Calculations on gaseous CuO (name: copper monoxide) with G0W0@ωB97X-D3(BJ)//ωB97X-D3(BJ) (remark: not checked against measurements) yield an E_B of occupied level 1 (numbered from the HOMO, degenerate levels grouped) of 9.3 eV, an E_B of occupied level 2 (numbered from the HOMO, degenerate levels grouped) of 9.5 eV, an E_B of occupied level 3 (numbered from the HOMO, degenerate levels grouped) of 9.9 eV, an E_B of occupied level 4 (numbered from the HOMO, degenerate levels grouped) of 10.0 eV, an E_B of occupied level 5 (numbered from the HOMO, degenerate levels grouped) of 10.8 eV and an E_B of occupied level 6 (numbered from the HOMO, degenerate levels grouped) of 11.2 eV.

With G0W0@ωB97X-D3(BJ)//ωB97X-D3(BJ), we obtain for gaseous AlMe(nPr) (name: methyl(propyl)aluminium) (remark: not checked against measurements) an E_B of occupied level 1 (numbered from the HOMO, degenerate levels grouped) of 7.2 eV, an E_B of occupied level 2 (numbered from the HOMO, degenerate levels grouped) of 9.5 eV, an E_B of occupied level 3 (numbered from the HOMO, degenerate levels grouped) of 9.9 eV, an E_B of occupied level 4 (numbered from the HOMO, degenerate levels grouped) of 12.0 eV, an E_B of occupied level 5 (numbered from the HOMO, degenerate levels grouped) of 12.1 eV and an E_B of occupied level 6 (numbered from the HOMO, degenerate levels grouped) of 12.5 eV.

Calculations on gaseous W(CO)5(NH3) (name: amminepentacarbonyltungsten) with G0W0@ωB97X-D3(BJ)//ωB97X-D3(BJ) (remark: not checked against measurements) yield an E_B of occupied level 1 (numbered from the HOMO, degenerate levels grouped) of 7.4 eV, an E_B of occupied level 2 (numbered from the HOMO, degenerate levels grouped) of 7.8 eV, an E_B of occupied level 3 (numbered from the HOMO, degenerate levels grouped) of 13.1 eV, an E_B of occupied level 4 (numbered from the HOMO, degenerate levels grouped) of 13.5 eV, an E_B of occupied level 5 (numbered from the HOMO, degenerate levels grouped) of 14.4 eV and an E_B of occupied level 6 (numbered from the HOMO, degenerate levels grouped) of 14.4 eV.

With G0W0@ωB97X-D3(BJ)//ωB97X-D3(BJ), we obtain for gaseous Mo(NtBu)Me (name: (tert-butylimido)(methyl)molybdenum) (remark: not checked against measurements) an E_B of occupied level 1 (numbered from the HOMO, degenerate levels grouped) of 7.4 eV, an E_B of occupied level 2 (numbered from the HOMO, degenerate levels grouped) of 8.0 eV, an E_B of occupied level 3 (numbered from the HOMO, degenerate levels grouped) of 8.2 eV, an E_B of occupied level 4 (numbered from the HOMO, degenerate levels grouped) of 8.9 eV, an E_B of occupied level 5 (numbered from the HOMO, degenerate levels grouped) of 9.3 eV and an E_B of occupied level 6 (numbered from the HOMO, degenerate levels grouped) of 9.7 eV.

With G0W0@ωB97X-D3(BJ)//ωB97X-D3(BJ), we obtain for gaseous BCl2(dmae) (name: dichloro(2-dimethylaminoethoxy)borane) an E_B of occupied level 1 (numbered from the HOMO, degenerate levels grouped) of 10.1 eV, an E_B of occupied level 2 (numbered from the HOMO, degenerate levels grouped) of 10.4 eV, an E_B of occupied level 3 (numbered from the HOMO, degenerate levels grouped) of 10.9 eV, an E_B of occupied level 4 (numbered from the HOMO, degenerate levels grouped) of 11.3 eV, an E_B of occupied level 5 (numbered from the HOMO, degenerate levels grouped) of 11.9 eV and an E_B of occupied level 6 (numbered from the HOMO, degenerate levels grouped) of 13.0 eV.

With G0W0@ωB97X-D3(BJ)//ωB97X-D3(BJ), we obtain for gaseous triaz (name: the neutral radical of the 1,3-diisopropyltriazenido ligand) (remark: not checked against measurements) an E_B of occupied level 1 (numbered from the HOMO, degenerate levels grouped) of 8.4 eV, an E_B of occupied level 2 (numbered from the HOMO, degenerate levels grouped) of 9.1 eV, an E_B of occupied level 3 (numbered from the HOMO, degenerate levels grouped) of 9.5 eV, an E_B of occupied level 4 (numbered from the HOMO, degenerate levels grouped) of 10.0 eV, an E_B of occupied level 5 (numbered from the HOMO, degenerate levels grouped) of 10.9 eV and an E_B of occupied level 6 (numbered from the HOMO, degenerate levels grouped) of 12.3 eV.

Calculations on gaseous InCl2(NMe2) (name: dichloro(dimethylamido)indium) with G0W0@ωB97X-D3(BJ)//ωB97X-D3(BJ) yield an E_B of occupied level 1 (numbered from the HOMO, degenerate levels grouped) of 8.8 eV.

With G0W0@ωB97X-D3(BJ)//ωB97X-D3(BJ), we obtain for gaseous SiCpF3 (name: (cyclopentadienyl)trifluorosilane) an E_B of occupied level 1 (numbered from the HOMO, degenerate levels grouped) of 9.1 eV, an E_B of occupied level 2 (numbered from the HOMO, degenerate levels grouped) of 10.9 eV, an E_B of occupied level 3 (numbered from the HOMO, degenerate levels grouped) of 13.1 eV, an E_B of occupied level 4 (numbered from the HOMO, degenerate levels grouped) of 13.5 eV, an E_B of occupied level 5 (numbered from the HOMO, degenerate levels grouped) of 14.4 eV and an E_B of occupied level 6 (numbered from the HOMO, degenerate levels grouped) of 14.9 eV.